* W2Mo2Te5SSe2 in Cm, #8, +2.4% (100) biaxial strain: SCAN mean electron mass 0.73 m_e
* BaSrHf2O6 in P4/mmm, +2.4% shear strain between [110] and [001]: DFT (r2SCAN) (remark: doubtful: the result may have an error that comes from the set-up or the analysis) mean electron mass 0.49 m_e
* HfSnO4 in Cmmm: SCAN mean electron mass 0.34 m_e
* CsO3Cl in Pmn2_1, #31, +3% (100) biaxial strain: DFT (LDA) mean electron mass 1.31 m_e
* Sc2InN3 in C2/m, -1.6% biaxial strain in the (001) plane: DFT (LDA) mean electron mass 0.38 m_e
* CdZn2Al2O6 in R3m, #160: DFT (PBEsol) mean electron mass 0.27 m_e
* Ag2GaAlO4 in C2/m, #12, under 15 GPa pressure: DFT (PBEsol) mean electron mass 0.28 m_e
* NaCl-type NaBr, -3.6% (001) biaxial strain: PBE+D3(BJ) mean electron mass 0.31 m_e